Calculated properties

beryllium phosphate (Be3(PO4)2) (space group C2/c), interstitial Au (Au_i) / the study of a defect (r2SCAN, against HSE06's band edges) / defect formation energy for a midgap Fermi level, minimized over the allowed atomic chemical potentials: 5.75 eV / Au_i formation energy (E_F at midgap, elemental Au reference): 5.75 eV
BBe2LiO4 (space group Pmn2_1) / r2SCAN meta-GGA / B_0: 199 GPa
CaO3Rh (space group I4/m) / r2SCAN meta-GGA (remark: the magnetic order is undecided) / net spin moment: 0.19 μB per atom
Bi3Li7Pt2 (space group P-3m1) / r2SCAN+D4 / mean atomic volume: 17.4 Å3/atom
NiSiO3 (space group R-3) / r2SCAN meta-GGA / net spin moment: 0.00 μB per atom
BeMg2Te4Zn (space group Pmn2_1) / r2SCAN+rVV10 / mean atomic volume: 29.1 Å3/atom
Fe8Se18Sn (space group P-1) / r2SCAN+rVV10 / density ρ: 7.04 g/cc / formation energy ΔE_cp relative to the most competing phases: 45 meV per atom / cohesive energy (E_coh): 3.70 eV per atom
CCaNi3Zn (space group P6/mmm) / r2SCAN meta-GGA / shear elastic modulus: 63 GPa / elastic modulus (E): 163 GPa
ordered Mg0.75Zn0.25O (space group P6_3/mmc) / HSE06 hybrid DFT / calculated minimum direct energy gap: 4.62 eV
Ba38O39 (space group I4/m) / r2SCAN meta-GGA (remark: the magnetic order is undecided) / net spin moment: 0.01 μB per atom
silver pyrovanadate (Ag4V2O7) (space group C2) / r2SCAN meta-GGA / formation energy per atom: -1.45 eV per atom
In2LiPt (space group Fm-3m) / r2SCAN+rVV10 / density ρ: 10.38 g/cc / formation energy ΔE_cp relative to the most competing phases: 13 meV per atom / cohesive energy (E_coh): 3.85 eV per atom / density of states at the Fermi level: 0.22 per eV per atom
barium telluride (BaTe) (space group R-3m) / r2SCAN+rVV10 / density ρ: 5.10 g/cc / cohesive energy (E_coh): 4.44 eV per atom [measured: BaTe (Fm-3m): cohesive energy = 707 kJ/mol, or 3.66 eV per atom (heats of formation); BaTe (phase not stated): density = 5.13 g/cm³ (cubic)]
Ga2InMnO6 (space group P-1) / HSE06 hybrid DFT / calculated minimum direct energy gap: 3.24 eV / density ρ: 5.74 g/cc / formation energy ΔE_cp relative to the most competing phases: 15 meV per atom
B6MoNi20Zn2 (space group F-43m), (111) facet / RPBE / H adsorption energy (RPBE): -0.51 eV / E_ads of OH (RPBE): -0.34 eV / RPBE ΔΔE_ads (H − OH): -0.17 eV
As3InO9 (space group R-3m) / G0W0@r2SCAN, before the exciton / calculated G₀W₀ quasiparticle gap (excitonic effects neglected): 4.81 eV
CoMn8Pt7 (space group I4/mmm) / r2SCAN meta-GGA / net spin moment: 0.04 μB per atom
Ti2W (space group P-3m1) / r2SCAN meta-GGA / density ρ: 9.47 g/cc / formation energy ΔE_cp relative to the most competing phases: 46 meV per atom / cohesive energy (E_coh): 5.77 eV per atom / density of states at the Fermi level: 1.02 per eV per atom
Fe3Ge4RuZr4 (space group P-42m) / r2SCAN meta-GGA / largest site-resolved magnetic moment: 2.78 μB / J_s: 0.48 T / magnitude of the spin polarisation of the Fermi-level density of states: 43 % / lowest energy among non-FM spin configurations, referenced to FM: 37 meV per magnetic atom
Hf3Te2 (space group P4/mnc), (001) surface / r2SCAN+rVV10 / surface energy: 0.17 J/m2
CdBe4Te5 (space group P21) / r2SCAN+rVV10 / formation energy per atom: -0.45 eV per atom
ordered Cs0.5Rb0.5SnI2Br (space group P2_1) / r2SCAN+rVV10 / mean atomic volume: 42.1 Å3/atom
Ag2Sb2Y5 (space group Cmce) / r2SCAN+rVV10 (remark: the magnetic order is undecided) / largest site-resolved magnetic moment: 0.17 μB / J_s: 0.10 T / magnitude of the spin polarisation of the Fermi-level density of states: 15 % / lowest energy among non-FM spin configurations, referenced to FM: 1 meV per magnetic atom
SiTa2Te4 (space group P2_1/c) / r2SCAN+rVV10 / formation energy per atom: -0.45 eV per atom